formula; case; functional; remark; result
Si–Ge bond cleavage in Si(GeH3)(OH)2-GeH3 (a cluster model of SiGe) by HF in aqueous solution; 6 added explicit waters, c(etchant) = 1 mol/L, along the associative path; r²SCAN-D4/SMD//B3LYP-D4; "this method missed its lab check; the change with temperature is unreliable; ωB97M-V's barriers for Ge and SiGe are far above those from measured etch rates"; log10(k_Eyring/s⁻¹) per bond at 80 °C with 1 mol/L etchant 3.9
the aqueous cleavage of the Si-N bond of SiF3-N(CH3)2 (a cluster model of SiCN) by water (helped by H3PO4); 3 further explicit waters, etchant at 1 mol/L, associative path; ωB97M-V/C-PCM//B3LYP-D4; "this method missed its lab check; the change with temperature is unreliable; rough, as its top isn't a saddle; ωB97M-V's Si-N barriers are far below those from measured etch rates"; "log10(k_Eyring/s⁻¹) per bond at 80 °C with 1 mol/L etchant 3.7; log10(k_Eyring/s⁻¹) per bond at 160 °C with 1 mol/L etchant 5.4"
oxidation of the Si-Si bond in the Si(OH)3-Si(GeH3)3 cluster (a model for SiGe) by the HO2⁻ anion in aqueous medium; multistep oxidation in 1 M etchant with 3 extra explicit solvent waters; r²SCAN-D4/SMD//B3LYP-D4; "this method missed its lab check; the change with temperature is unreliable"; log10(k_Eyring/s⁻¹) per bond at 80 °C with 1 mol/L etchant 6.2
aqueous Si-N bond cleavage of SiF2-NH within the ring cluster SiF2NH(SiH2NH)3 (silicon nitride model) by F⁻; 3 added explicit waters, c(etchant) = 1 mol/L, along the associative path; ωB97M-V/C-PCM//B3LYP-D4; "this method missed its lab check; the change with temperature is unreliable; ωB97M-V's Si-N barriers are far below those from measured etch rates"; log10(k_Eyring/s⁻¹) per bond at 80 °C with 1 mol/L etchant 2.6
Sn–O bond cleavage in SnF3-OSn(OH)3 (a cluster model of SnO2) by HCl in aqueous solution; microsolvated by 3 additional H2O, c(preassociated etchant) = 1 mol/L, entering ligand first adds to the metal center; ωB97M-V/C-PCM//B3LYP-D4; "this method missed its lab check; the change with temperature is unreliable; the metal has fewer neighbors than in many solids, so may react far more easily than its film; the metal may hold too few waters; ωB97M-V's barriers on metals are below measured ones; forms with a further bridge, which can be much lower, were left out"; log10 of the per-bond transition state theory rate in s⁻¹ at 80 °C with 1 M preformed etchant complex 1.9
Si(OSiH3)(SiH3)2-H + H2O2 + HCl reaction in water oxidizing the Si-H bond (cluster model of silicon's native oxide); 3 extra explicit H2O, preassociated etchant at 1 mol/L, multistep oxidation; ωB97M-V/C-PCM//B3LYP-D4; "this method missed its lab check; the change with temperature is unreliable"; log10 of the per-bond transition state theory rate in s⁻¹ at 80 °C with 1 M preformed etchant complex -6.6
neutral Si–N hydrolysis of Si(NH2)2(OH)-NHSiH3 (Si3N4 cluster model) in water; 4 additional explicit water molecules, pure water, associative mechanism; PBE0-D3(BJ)/SMD//B3LYP-D4; "this method missed its lab check; the change with temperature is unreliable; ωB97M-V's Si-N barriers are far below those from measured etch rates"; "log10(k_Eyring/s⁻¹) per bond at 80 °C in pure water 3.2; log10(k_Eyring/s⁻¹) per bond at 160 °C in pure water 3.2"
the aqueous cleavage of the Si-N bond of Si(NHSiH3)2(NH2)-NHSiH3 (a cluster model of silicon nitride) by H2F3⁻; 3 further explicit waters, etchant at 1 mol/L, associative path; ωB97M-V/C-PCM//B3LYP-D4; "this method missed its lab check; the change with temperature is unreliable; probably overstates the barrier, as another protonated group would leave first; ωB97M-V's Si-N barriers are far below those from measured etch rates"; log10(k_Eyring/s⁻¹) per bond at 80 °C with 1 mol/L etchant 5.8